Calculated properties

Task: estimate the r2SCAN with semicore states result for an In atom (bonded to 4 O at 2.04 to 2.10 Å) in low-density non-crystalline InGaZnO₄ (mass density 5.24 g/cm³) (pristine structure from quench run 8) (remark: such values missed their lab check, which had only other elements; a learned potential made the glass).
Answer: quadrupole coupling C_Q of ¹¹⁵In -225 MHz